Computed values

At the r2SCAN+rVV10 level, a neutral cobalt vacancy in rhombohedral Al4CoRhRu2 [R-3m] (32 atoms per supercell, pure elements as reference) (remark: doubtful: it includes the strain energy of another functional's geometry) shows a formation energy of 1.88 eV.
According to PBEsol+DMFT, the (001) face of monoclinic Ni5Pd2Pt2 [C2/m] (slab thickness = 11.0 Å) has a largest lasting moment of a d shell in the paramagnet of 0.695 μB, a largest instantaneous moment of a d shell of 1.068 μB and a mass enhancement of the quasiparticles of 2.346.
At the DFT-PBEsol level, Zn substituting for Sn in Sc5Ga2Sn [Fmmm] (1 in 4) shows a substitution energy of 1.65 eV.
According to DFT-PBEsol, Si2CSn [Ama2] has a density of states within about 0.4 eV of the Fermi level of 0.301 states/eV per atom and a highest zone-centre vibration of the computed cell of 715.2 cm⁻¹.
According to r2SCAN+rVV10, Sc2LiAl2 [P4/mbm] has a density of states within about 0.4 eV of the Fermi level of 0.695 states/eV per atom.
According to DFT-HSE06, TaIr2 [Pnma] has a density of states within about 0.4 eV of the Fermi level of 0.340 states/eV per atom.
According to HSE03, the (100) face of orthorhombic AgBiIn [Immm] (slab thickness = 4.2 Å) has a calculated band gap of 0.00 eV.
According to DFT-HSE06, S substituting for B (9-fold site) in Ba2Pd5B4 [C2/m] (1 in 12) has a density of states within about 0.4 eV of the Fermi level of 0.206 states/eV per atom.
At the DFT-r2SCAN level, a neutral B interstitial in CaMn2NAs [Cmcm] (30-atom cell, from the pure elements) shows a formation energy of 2.57 eV.
According to r2SCAN+D3(BJ), an atomically thin sheet of monoclinic MoS4Te2W2 [Cm] (layer number N = 1) has a formation energy of -0.60 eV/atom.
According to PET-OMat-S (machine-learned potential), a neutral gallium-on-lanthanum antisite defect in tetragonal CoGa6La [P4/mmm] (32 atoms per supercell, pure elements as reference) (remark: doubtful: the cell's symmetry or starting geometry may have kept it from a lower structure) has a formation energy of 3.27 eV.
At the DFT-PBEsol level, the (001) surface of IrSb2 [P21/c] (12.2 Å film) shows a work function of 4.54 eV.